Simulation summary

Q: What does DFT-PBEsol give for NaGaVO4 (I-4, No. 82)?
A: The density of states within about 0.2 eV of the Fermi level is 0.603 states/eV per atom, the spin polarisation near the Fermi level is 100 %, the shear modulus (Hill average) is 15.81 GPa, the Young's modulus (Hill average) is 42.15 GPa, the elastic constant C11 is 63.71 GPa and the elastic constant C12 is 33.07 GPa.

Q: What does DFT (LDA) give for ScMo5 (C2/m, No. 12)?
A: The density of states within about 0.2 eV of the Fermi level is 0.699 states/eV per atom.

Task: estimate the DFT-HSE06 result for Ba2Al3Ag (R-3m, No. 166).
Answer: density of states within about 0.2 eV of the Fermi level 0.455 states/eV per atom

Q: What does N12-SX give for Hf2GaAs3 (P-4m2, No. 115)?
A: The density of states within about 0.2 eV of the Fermi level is 0.235 states/eV per atom.

Task: estimate the DFT-PBEsol result for BaAu3 (R-3m, No. 166).
Answer: density of states within about 0.2 eV of the Fermi level 0.310 states/eV per atom, shear modulus (Hill average) 20.47 GPa, Young's modulus (Hill average) 55.24 GPa, elastic constant C11 120.6 GPa, elastic constant C12 70.29 GPa and elastic constant C13 29.45 GPa

Task: estimate the DFT-PBEsol result for BaAg2Sn3 (P6/mmm).
Answer: density of states within about 0.2 eV of the Fermi level 0.432 states/eV per atom, shear modulus (Hill average) 15.27 GPa, Young's modulus (Hill average) 41.97 GPa, elastic constant C11 69.33 GPa, elastic constant C12 42.79 GPa and elastic constant C13 44.13 GPa

Q: What does DFT-HSE06 give for SrAu4ZnIn (I-4m2, No. 119)?
A: The density of states within about 0.2 eV of the Fermi level is 0.337 states/eV per atom.

Q: What does HSEsol give for CoCuAu8 (Cmmm, No. 65) (remark: not the ground state; doubtful)?
A: The density of states within about 0.2 eV of the Fermi level is 0.238 states/eV per atom.

Q: What does DFT (LDA) give for HfMo3C2N2 (P-3m1, No. 164)?
A: The density of states within about 0.2 eV of the Fermi level is 0.250 states/eV per atom.

Q: What does DFT-HSE06 give for In4PNSb2 (Amm2, No. 38)?
A: The density of states within about 0.2 eV of the Fermi level is 0.182 states/eV per atom, the shear modulus (Hill average) is 22.42 GPa, the Young's modulus (Hill average) is 59.74 GPa, the Poisson's ratio (Hill average) is 0.333, the Vickers hardness (empirical estimate) is 3.385 GPa and the longitudinal speed of sound in a polycrystal is 3.936 km/s.

Task: estimate the r2SCAN+SOC result for Pb2CdSnTe4 (P4mm, No. 99) (under biaxial strain of -0.8% in the (110) plane).
Answer: density of states within about 0.2 eV of the Fermi level 0.087 states/eV per atom, energy relative to the unstrained cell 1.504 meV/atom and mean in-plane stress, positive in tension -0.940 GPa

Task: estimate the r2SCAN+rVV10 result for TaB3 (C2/m, No. 12) (cell parameters taken from VB3).
Answer: density of states within about 0.2 eV of the Fermi level 0.085 states/eV per atom

Q: What does MS-B86bl give for TiAl (P21/m, No. 11)?
A: The density of states within about 0.2 eV of the Fermi level is 0.957 states/eV per atom.

Task: estimate the vdW-DF3-opt2 result for HfTiW (Imma).
Answer: density of states within about 0.2 eV of the Fermi level 1.555 states/eV per atom

Q: What does TM give for B4N2PAs (R3m) (-1.5% uniaxial strain along [0001])?
A: The density of states within about 0.2 eV of the Fermi level is 0.023 states/eV per atom.

Task: estimate the DFT-PBEsol result for BaAuCdGe2 (I-4m2, No. 119).
Answer: density of states within about 0.2 eV of the Fermi level 0.270 states/eV per atom, shear modulus (Hill average) 33.05 GPa, Young's modulus (Hill average) 84.97 GPa, elastic constant C11 110.4 GPa, elastic constant C12 33.01 GPa and elastic constant C13 52.20 GPa

Q: What does PBEsol+SOC give for Gd2MnFe2 (Immm, No. 71) (at 7.5 GPa)?
A: The density of states within about 0.2 eV of the Fermi level is 1.049 states/eV per atom, the largest spin moment on one atom is 6.841 μB and the largest orbital moment on one atom, in size is 0.020 μB.

Task: estimate the DFT (LDA) result for CuAuTe2 (P3m1, No. 156).
Answer: density of states within about 0.2 eV of the Fermi level 0.633 states/eV per atom and mean Fermi velocity 5.849 10⁵ m/s

Task: estimate the DFT-r2SCAN result for Ni3In2Sn (P6/mmm, No. 191).
Answer: density of states within about 0.2 eV of the Fermi level 0.538 states/eV per atom, Drude plasma energy (mean over directions) 5.084 eV, Drude plasma energy (in the basal plane) 3.689 eV, Drude plasma energy (along c) 7.093 eV, resistivity times mean free path, ρλ (mean over directions) 11.88 10⁻¹⁶ Ω m² and resistivity times mean free path, ρλ (in the basal plane) 17.37 10⁻¹⁶ Ω m²

Q: What does AM05 give for CdZnPb2Sb4 (I-4)?
A: The density of states within about 0.2 eV of the Fermi level is 0.134 states/eV per atom.

Task: estimate the DFT-r2SCAN result for MgZr2Rh (P4mm, No. 99) (+1.5% [110] uniaxial strain, lateral dimensions fixed).
Answer: density of states within about 0.2 eV of the Fermi level 0.470 states/eV per atom, mean Fermi velocity 4.196 10⁵ m/s, energy relative to the unstrained cell 2.277 meV/atom and uniaxial stress, positive in tension 2.487 GPa

Task: estimate the DFT-r2SCAN result for ScLaPt2Al2 (P-3m1, No. 164) (at 12 GPa).
Answer: density of states within about 0.2 eV of the Fermi level 0.531 states/eV per atom

Task: estimate the HSEsol result for Hf2ZnC (P63/mmc, No. 194).
Answer: density of states within about 0.2 eV of the Fermi level 0.379 states/eV per atom

Task: estimate the r2SCAN+SOC result for ScTaN2 (P63/mmc, No. 194).
Answer: density of states within about 0.2 eV of the Fermi level 0.018 states/eV per atom

Task: estimate the revTPSS result for anti-ThCr2Si2-type La2BiO2 (+1.6% biaxial (001) strain at constant perpendicular cell length).
Answer: density of states within about 0.2 eV of the Fermi level 0.163 states/eV per atom

Task: estimate the BEEF-vdW result for NiNb (P21/m, No. 11) (cell parameters taken from NiHf).
Answer: density of states within about 0.2 eV of the Fermi level 1.250 states/eV per atom and mean Fermi velocity 1.779 10⁵ m/s

Q: What does DFT-r2SCAN give for Y4C2SbP (P-6m2, No. 187)?
A: The density of states within about 0.2 eV of the Fermi level is 0.307 states/eV per atom.

Q: What does r2SCAN+SOC give for BaRh2Sn (R-3m, No. 166) (uniaxial [0001] strain of -0.75%)?
A: The density of states within about 0.2 eV of the Fermi level is 0.682 states/eV per atom, the mean Fermi velocity is 4.436 10⁵ m/s, the energy relative to the unstrained cell is 0.394 meV/atom and the uniaxial stress, positive in tension is -0.640 GPa.

Task: estimate the DFT-PBEsol result for CdScS2 (R-3m, No. 166).
Answer: density of states within about 0.2 eV of the Fermi level 0.649 states/eV per atom, mean Fermi velocity 3.181 10⁵ m/s, shear modulus (Hill average) 31.27 GPa, Young's modulus (Hill average) 79.83 GPa, elastic constant C11 119.2 GPa and elastic constant C12 38.06 GPa

Q: What does DFT-r2SCAN give for NbNi2 (Cmcm, No. 63) (under biaxial strain of +0.8% in the (001) plane)?
A: The density of states within about 0.2 eV of the Fermi level is 0.605 states/eV per atom, the energy relative to the unstrained cell is 2.066 meV/atom and the mean in-plane stress, positive in tension is 2.917 GPa.

Q: What does DFT-PBEsol give for Y2PtGe (Amm2, No. 38)?
A: The density of states within about 0.2 eV of the Fermi level is 0.533 states/eV per atom, the mean Fermi velocity is 3.642 10⁵ m/s, the shear modulus (Hill average) is 42.72 GPa, the Young's modulus (Hill average) is 112.0 GPa, the Poisson's ratio (Hill average) is 0.311 and the longitudinal speed of sound in a polycrystal is 4.303 km/s.

Task: estimate the DFT-r2SCAN result for VCu (Cmmm, No. 65).
Answer: density of states within about 0.2 eV of the Fermi level 1.057 states/eV per atom, mean Fermi velocity 2.808 10⁵ m/s, Drude plasma energy (mean over directions) 5.004 eV and resistivity times mean free path, ρλ (mean over directions) 7.001 10⁻¹⁶ Ω m²